ZrMoGe in Pnma, (001) surface, 4.1 Å film; vdW-DF2 (remark: doubtful: it includes the strain energy of another functional's geometry); surface energy per unit area: 1.7 J/m2
TaWC2 in P-6m2, (11-20) face, 4.4 Å thin film; PET-MAD-S 1.6 (machine-learned potential); surface energy per unit area: 3.5 J/m2
ZrMoN2 in P31m, (10-10) face, 15.1 Å thin film; HSE06 hybrid DFT (remark: doubtful: it includes the strain energy of another functional's geometry); surface energy per unit area: 3.2 J/m2
La2YNi in Pnma, (0 0 1) face, 9.4 Å thin film; DFT (PBEsol); surface energy per unit area: 0.9 J/m2
HfCuGe2 in P4/nmm, (1 0 0) face, 7.5 Å thin film; vdW-DF-cx (remark: doubtful: it includes the strain energy of another functional's geometry); surface energy per unit area: 2.0 J/m2
PtPdSi4 in R-3m, (11-20) face, 4.1 Å thin film; MS-B86bl (remark: doubtful: it includes the strain energy of another functional's geometry); surface energy per unit area: 1.0 J/m2
MgY2HfO6 in P21/c, (0 1 0) face, 11.3 Å thin film; r2SCAN meta-GGA; surface energy per unit area: 1.5 J/m2
TaCo in P63/mmc, (10-10) face, 4.3 Å thin film; EAM (force field); surface energy per unit area: 2.0 J/m2
Ti2CrIr in Fm-3m, (1 1 0) face, 8.6 Å thin film; r2SCAN meta-GGA; surface energy per unit area: 2.3 J/m2
Sc2HfIn in P4/mmm, (1 1 0) face, 9.2 Å thin film; PET-OMat-S (machine-learned potential); surface energy per unit area: 1.1 J/m2
Ru2PtAl3 in P4/mmm, (1 0 1) face, 11.4 Å thin film; r²SCAN+SOC (remark: doubtful: it includes the strain energy of another functional's geometry); surface energy per unit area: 2.6 J/m2
ZrTiO4 in P-421m, (100) surface, 9.4 Å film; HSE06 hybrid DFT (remark: doubtful: it includes the strain energy of another functional's geometry); surface energy per unit area: 0.9 J/m2
MgZn2S2Te in Imm2, (1 0 0) face, 8.0 Å thin film; r2SCAN meta-GGA; surface energy per unit area: 0.4 J/m2
Pd7In in I4/mmm, (1 0 0) face, 9.8 Å thin film; SG4 (remark: doubtful: it includes the strain energy of another functional's geometry); surface energy per unit area: 1.8 J/m2
ZnO in R3m, (11-20) face, 6.4 Å thin film; r2SCAN meta-GGA; surface energy per unit area: 1.1 J/m2
Pd2Cu3Ga8 in Cmmm, (0 1 0) face, 18.4 Å thin film; r²SCAN+SOC (remark: doubtful: it includes the strain energy of another functional's geometry); surface energy per unit area: 1.1 J/m2
ordered AlP0.4As0.6 in C2, (1 0 0) face, 17.7 Å thin film; BEEF-vdW (remark: doubtful: it includes the strain energy of another functional's geometry); surface energy per unit area: 1.6 J/m2
TiAl in Pmma, (0 1 0) face, 17.4 Å thin film; AM05 (remark: doubtful: it includes the strain energy of another functional's geometry); surface energy per unit area: 1.8 J/m2
CoAl2Si2 in C2/m, (010) surface, 5.5 Å film; DFT-LDA (remark: doubtful: it includes the strain energy of another functional's geometry); surface energy per unit area: 1.6 J/m2
ZrNiGe in P63mc, (10-10) face, 10.6 Å thin film; HSEsol (remark: doubtful: it includes the strain energy of another functional's geometry); surface energy per unit area: 2.6 J/m2
Nb4NiInC2 in P-6m2, (11-20) face, 6.2 Å thin film; DFT (PBEsol); surface energy per unit area: 2.5 J/m2
ordered Ga0.6Al0.4As in I-4m2, (1 0 0) face, 8.0 Å thin film; DFT-LDA (remark: doubtful: it includes the strain energy of another functional's geometry); surface energy per unit area: 0.9 J/m2
ordered Zr0.5Ti0.5B2 in P6/mmm, (11-20) face, 4.6 Å thin film; HSE12s (remark: doubtful: it includes the strain energy of another functional's geometry); surface energy per unit area: 3.9 J/m2
Hf2N in Pnnm, (0 0 1) face, 4.8 Å thin film; optB88-vdW (remark: doubtful: it includes the strain energy of another functional's geometry); surface energy per unit area: 2.5 J/m2
ordered CdS0.2Te0.8 in Cm, (0 1 0) face, 6.8 Å thin film; N12 (remark: doubtful: it includes the strain energy of another functional's geometry); surface energy per unit area: 0.2 J/m2
RbRuF6 in R-3m, (11-20) face, 7.8 Å thin film; r2SCAN meta-GGA; surface energy per unit area: 0.1 J/m2
Hf2PdAu3 in P4mm, (1 1 0) face, 4.9 Å thin film; MACE-MPA-0 (machine-learned potential); surface energy per unit area: 1.2 J/m2
ordered Mg0.2Hg0.4Zn0.4Te in I-4m2, (1 0 0) face, 8.9 Å thin film; HSE06 hybrid DFT; surface energy per unit area: 0.2 J/m2
Hf3Au5 in P4/mmm, (110) surface, 4.9 Å film; HSE06 hybrid DFT (remark: doubtful: it includes the strain energy of another functional's geometry); surface energy per unit area: 1.3 J/m2
K4InBr5 in I4/m, (0 0 1) face, 6.5 Å thin film; MACE-MPA-0 (machine-learned potential); surface energy per unit area: 0.1 J/m2
RbVCl6 in C2/m, (0 1 0) face, 17.2 Å thin film; TM (remark: doubtful: it includes the strain energy of another functional's geometry); surface energy per unit area: 0.1 J/m2
Ca4In3 in R-3, (11-20) face, 14.5 Å thin film; DFT-LDA (remark: doubtful: it includes the strain energy of another functional's geometry); surface energy per unit area: 0.9 J/m2